Calculated properties

Crystal & Space group & Theory & Remark & ΔE$_f$ [eV atom⁻¹] \\
\hline
rhombohedral La$_2$PbTiO$_6$ & #148 & DFT (PBEsol) & doubtful: it includes the strain energy of another functional's geometry & -2.89 \\
GdPd2Ga & Pnma & PBE+U & - & -0.85 \\
Ga5InN6 & P3m1 & PET-OMAD-S+D3(BJ) (machine-learned potential) & - & -0.54 \\
trigonal Co$_2$NI & #156 & MACE-MPA-0 (machine-learned potential) & - & 0.32 \\